B2GP-PLYP-D3(BJ)//ωB97X-D3(BJ) run on the gas-phase dissociative ionization e⁻ + ZnMeCl → ZnMe + Cl⁺ + 2 e⁻ (remark: not checked against measurements) finished: 0 K thermochemical threshold energy = 17.50 eV
r²SCAN-D4//ωB97X-D3(BJ) (ωB97X-V for some structures) run on intermediate formed when WOCl4 undergoes gas-phase ligand exchange with AlH(CH3)2 to yield WH(O)Cl3 and Al(CH3)2Cl, on the singlet surface, new bonds made with the old ones still present (remark: not checked against measurements) finished: enthalpy relative to the separated reactants at 298 K = -99.0 kJ mol⁻¹
ωB97M-V//ωB97X-D3(BJ) run on reaction MnBr(CO)5(g) → MnBr(CO)4(g) + CO(g) (remark: not checked against measurements) finished: energy required to break the bond at T = 0 K = 1.13 eV
HISS + transition-state theory with r²SCAN prefactors run on hydrogen interstitial defect in a-Ga-Zn-O, Ga/Zn = 1/1, 162-atom model no. 4 (remark: a learned potential made the glass; the activation energy is too high, to judge by measurements; the highest saddle's energy is only estimated) finished: Arrhenius Ea of defect diffusivity D, charge +1, 100–400 °C = 1.57 eV, common logarithm of the pre-exponential diffusion constant D₀ in cm² s⁻¹, charge state +1, 100 to 400 °C = -0.9
HSE run on near-interfacial V_O in an amorphous Al2O3/InGaZnO4 bilayer, both layers amorphous, distance to interface 1 = 2.4 Å, in a-InGaZnO4, nearest neighbors 2 × Ga, 1 × Zn (remark: one site in one model; one charge is only metastable; the glass itself may hold the carrier; a nearby site is lower; a lower state of another sort isn't counted; not converged with the cell's size; a lower structure may be missing; this method missed its lab check; includes rebonding) finished: ΔQ (+2/0) = 17.6 amu^½ Å
r²SCAN+rVV10//rev-vdW-DF2 run on fragmentation of adsorbed SiCl3OCH(CH3)2 into CH3CH(CH3)O and SiCl3 adspecies on Si-terminated TiSi2(111), Strukturbericht C54 (remark: not checked against measurements) finished: reaction energy for separately adsorbed reactants and products = -0.29 eV
ωB97X-D3(BJ) run on first-order saddle point on the gas-phase ligand-exchange pathway from TiI4 + SiH(CH3)3 to TiHI3 + SiI(CH3)3, S = 0 pathway finished: bond-breaking Ti···I distance = 2.67 Å, Mayer bond order of the breaking Ti–I bond = 0.85, bond-breaking Si···H distance = 1.73 Å, Mayer bond order of the breaking Si–H bond = 0.31, distance between the Ti and H atoms of the bond being made = 1.69 Å, MBO of the forming Ti–H bond = 0.58
r²SCAN on r²SCAN+rVV10 geometries run on bare (110) face of RuAl, surface Al atom (bonded to 6 Ru and 4 Al, and to C of the adsorbate; level with the adsorbate-free surface's top heavy atom) beside reacted GaMe3 (split into CH3Ga (on Ru), CH3 (on Ru) and CH3 (on Al and Ru)), surface concentration Γ = 1.00 nm⁻² (remark: other products may be lower) finished: ground-state partial charge on Al from Bader analysis = 1.92 e, Bader charge of Al with the core hole (hole charge included) = 0.58 e
ωB97M-V//ωB97X-D3(BJ) run on gaseous PbF⁻, triplet, anion of: lead monofluoride (remark: the singlet is spin-contaminated, so the true gap is probably about twice this) finished: E(singlet) − E(triplet) = 0.18 eV
r²SCAN run on Al1 N1, N-site As (As_N), uncharged finished: As off-site displacement Δr = 0.05 Å
PBE0-D3(BJ) run on gaseous ZrEt3 finished: central-atom-to-ligand Zr-C distance = 2.199 Å, IAO charge on the central Zr = 1.08 e, net Bader charge on the Zr center = 1.67 e
r²SCAN+rVV10 run on CaMgSi2O6 with an amorphous structure, reaction Si-O + H2O → Si-OH + H-O of one molecule with one Si-O bond, at one 1.61 Å bond picked for a low transition state, with the attacked Si bonded to 4 O, and the leaving O to 1 Si and 3 Ca at angles of 94°, 105° and 136° to the bond, in the product (remark: a learned potential made the glass; other bonds change too; the attacked bond doesn't fully break) finished: distance between the attacked Si and the leaving O = 1.74 Å, distance from the molecule-derived O to the attacked Si site = 1.77 Å, separation between the incoming molecule's O and the transferred H = 2.47 Å, distance of the transferred hydrogen atom from the leaving oxygen atom = 0.99 Å
GGA-PBEsol run on Ni1 Si1 [No. 62], randomly distributed substitutional Ge on Si sites, c = 3.1/100 per lattice site, or 6% relative to Si sites only finished: typical nearest-neighbour Ge–Ge separation = 4.58 Å, typical distance d(Ge–Si) to the closest Si atom = 2.70 Å, typical distance d(Ge–Ni) to the closest Ni atom = 2.32 Å, typical nearest-neighbour Si–Si separation = 2.65 Å, typical distance d(Si–Ni) to the closest Ni atom = 2.27 Å, typical nearest-neighbour Ni–Ni separation = 2.64 Å
RPBE run on Ir/Mo(110) (single adatom, 3% biaxial tensile strain) (remark: not checked against measurements) finished: adatom migration barrier for hopping in the most favorable direction = 0.690 eV
rev-vdW-DF2 run on dissociation of adsorbed NHN into adsorbed N2 and H on Ru(10-15) (remark: not checked against measurements) finished: reaction energy for separately adsorbed reactants and products = -0.23 eV
rev-vdW-DF2 run on S_Si in IrSi(011) (Si termination, depth 1.5 Å), cell edges b₀ < a₀ < c₀, S sits off the site in the optimized structure (remark: this method missed its lab check on pure metals; reference state: a whole plane shifted sideways, so it may depend on the slab's size) finished: energy of segregation from the corresponding site 4.5 Å deep to this site (negative if favorable) = -0.20 eV
DD-PBE0 on HSE06 geometries run on InGaZnO4 [P2/m], Sb on Ga's site, Ga and Zn ordered in rows, charge +1, spin 1/2, about Cs symmetry, nucleus: Sb with 5 O at 1.94 to 2.15 Å, part of the defect and with the most spin (remark: this charge is never the stable one) finished: ¹²¹Sb nuclear quadrupole coupling constant = 104 MHz, site spin magnetisation (Voronoi-cell integration) = 0.292 electrons
optB88-vdW//r²SCAN+rVV10 run on β-Si3N4(0001) with 6.0 OH and 6.0 NH per nm², reaction N-H* + Hf(NMe2)4 → N-Hf(NMe2)3* + HNMe2 (Hf(NMe2)4 = tetrakis(dimethylamido)hafnium) at a full inhibitor layer of bis(dimethylamino)dimethylsilane (bound by SiMe2(NMe2)2 + H* → SiC4H12N* + C2H7N; 2.0 per nm²), less one molecule per cell,, 1.50 nm² cell (remark: not checked against measurements; an unconfirmed saddle; other bonds change too; the slab has a lower form) finished: TS energy relative to separated reactants = 0.51 eV, activation energy Ea referenced to the adsorbed state = 1.94 eV, increase in TS energy caused by the inhibitor, relative to the uninhibited surface, each at its best site = 1.00 eV
scalar-relativistic r²SCAN run on Na–Ca pair (neutral atoms, isolated), for the lowest state found, signed by the polarity of the calcium end finished: dipole moment at R = 0.125 Å = -1.85 D, dipole moment at R = 0.15 Å = -2.40 D, dipole moment at R = 0.2 Å = -3.23 D, dipole moment at R = 0.25 Å = 2.73 D, dipole moment at R = 0.3 Å = 1.25 D, dipole moment at R = 0.35 Å = 0.32 D
r²SCAN run on amorphous In-Zn-O with In:Zn = 1:5, O atom (bonded to 4 Zn; 3.25 Å from the defect) at an O vacancy holding two H (charge +2; as one H on metal and a hydroxyl; the missing O was bonded to 3 In; nearest metals In at 2.1 Å, In at 2.2 Å, In at 2.9 Å, Zn at 3.5 Å and In at 3.6 Å) (remark: such values missed their lab check; a learned potential made the glass) finished: ¹⁷O quadrupole coupling constant (C_Q) = -2.03 MHz, asymmetry parameter η of the electric field gradient tensor = 0.57
rev-vdW-DF2 run on the reaction CH3CH2CHCH2* → CH3CH2CHCH* + H* on Si-terminated PtSi(011) (axes b < a < c) (remark: not checked against measurements) finished: reaction energy for separately adsorbed reactants and products = 0.30 eV
scalar-relativistic r²SCAN run on He–B pair (neutral atoms, isolated), zero of energy at infinitely separated atoms, lowest electronic state obtained (remark: not checked against measurements) finished: interaction energy at a separation of 0.05 Å = 2223.1 eV, interaction energy at a separation of 0.07 Å = 1445.4 eV, interaction energy at a separation of 0.1 Å = 892.0 eV, interaction energy at a separation of 0.125 Å = 650.2 eV, interaction energy at a separation of 0.15 Å = 497.0 eV, interaction energy at a separation of 0.2 Å = 317.4 eV
r²SCAN-D4//PBE0-D3(BJ) run on gas-phase reaction BH2F → BHF + H (remark: not checked against measurements) finished: bond dissociation energy at 298 K (as an enthalpy) = 416.4 kJ mol⁻¹
rev-vdW-DF2 run on Ag_5 on unpassivated Si(100) p(2×2) (buckled-dimer reconstruction), most stable configuration found, no reaction with the surface (remark: the same calculation in r2SCAN+rVV10 missed its lab check; may include a change of the surface itself) finished: per-atom dissociation energy of the supported cluster into isolated adatoms = 0.22 eV, adatom detachment energy (one atom, final state an isolated adatom) = 0.30 eV
r²SCAN with a full core hole run on glassy Ga2O3, O atom (of a hydroxyl; neighbours Ga at 1.86 Å (which has 5 O), Ga at 1.95 Å (5 O); H at 0.970 Å; 0.97 Å from the defect) at interstitial H (charge +1; as a hydroxyl; nearest metals Ga at 2.3 Å, Ga at 2.3 Å, Ga at 2.8 Å, Ga at 2.8 Å and Ga at 3.2 Å), 1 eV line broadening, absolute energy scale set by the measured peak of ZnO (remark: not checked against measurements; a learned potential made the glass) finished: O K-edge σ_abs at peak 1 of 2 = 1.56 Mb, maximum cross-section σ_max of O K-edge absorption peak 2 of 2 = 1.20 Mb
HISS run on interstitial O2 molecule in a-InGaZnO of composition In:Ga:Zn = 2:1:3, at a site beside a void where it rests at charge 0 as a triplet O2 molecule, with O bonded to Zn at 2.29 Å, and O bonded to In at 2.55 Å, Fermi level at the conduction band minimum, against O2 gas (remark: a learned potential made the glass; not checked against measurements, and a related check on crystals missed; without dispersion; one site in one model) finished: formation energy of the defect in the 0 charge state = 2.51 eV, formation energy of the defect in the -1 charge state = 0.89 eV
RPBE on r²SCAN+rVV10 geometries run on single Zn atom on free-standing ML 1H-MoSe2 with a pair of nearest-neighbour vacant Se columns (remark: not checked against measurements; assumes that the spin changes freely; leaving the opening costs more) finished: out-of-plane migration barrier through the layer from the landing site = 0.64 eV
r²SCAN run on B1 Ni2 [No. 140] (remark: not checked against measurements) finished: PDOS_Ni-s(EF)/ΣPDOS(EF) = 3 %, PDOS_Ni-p(EF)/ΣPDOS(EF) = 2 %, Ni-d fraction of the projected DOS at the Fermi energy = 80 %, PDOS_B-s(EF)/ΣPDOS(EF) = 3 %, PDOS_B-p(EF)/ΣPDOS(EF) = 11 %
transition-state theory on rev-vdW-DF2//r²SCAN+rVV10 run on bare (100) face of TiN, reaction [C6H6N]* + Ru(PhEt)(Et-chd) → [C6H6N]Ru(PhEt)* + Et-chd (Ru(PhEt)(Et-chd) = (1-ethyl-1,4-cyclohexadiene)(ethylbenzene)ruthenium) at a full inhibitor layer of aniline (bound by aniline → C6H6N* + ½ H2; 4.5 per nm²), less one molecule per cell,, 10 Pa gas pressure, 1.78 nm² cell (remark: not checked against measurements; from a constrained structure, not a true saddle; its electronic state is in doubt; with estimated vibrations) finished: base-10 logarithm of the per-site net rate in s⁻¹ at 150 °C, assuming no competing reactions = -24.0, base-10 logarithm of the per-site net rate in s⁻¹ at 250 °C, assuming no competing reactions = -19.7, base-10 logarithm of the per-site net rate in s⁻¹ at 350 °C, assuming no competing reactions = -16.7
r²SCAN+rVV10 on rev-vdW-DF2 geometries run on bare Au(111) surface, ordered monolayer of the phosphonic acid C8H19O3P (R-PO(OH)2 → RPO3H* + ½ H2, R = octyl), areal density 4.58 nm⁻², 1-molecule supercell (remark: this kind of calculation missed its lab check; such changes were mostly too negative; without the herringbone reconstruction) finished: Φ_coated − Φ_uncoated = -1.02 eV
HSE run on 4H-SiC, F at an interstitial site (F_i), chemical potentials referenced to the elemental phases (remark: a lower state may be missing; not checked against measurements) finished: formation energy (EF = Eg/2) = 1.14 eV, stable charge state q at midgap EF = -1 e, defect formation energy at the valence band maximum (q = +1) = 0.80 eV, defect formation energy at the valence band maximum (q = -1) = 2.70 eV
harmonic transition-state theory on r²SCAN+rVV10//rev-vdW-DF2 run on the reaction CH3O* → CH3* + O* on Ni(111) (remark: the same calculation in rev-vdW-DF2 missed its lab check on barriers) finished: base-10 logarithm of the forward reaction rate constant in s⁻¹ at 200 °C = -2.7, base-10 logarithm of the forward reaction rate constant in s⁻¹ at 300 °C = 0.0, base-10 logarithm of the forward reaction rate constant in s⁻¹ at 400 °C = 2.0, log10 kb (s⁻¹ per site, unit coverages) at 300 °C = -3.1